DFT results

GFN1-xTB (tight binding) predicts that beta-N4Si3 (input structure in space group P63/m) has a total-energy difference E − E_P31c of -37.51 meV per atom.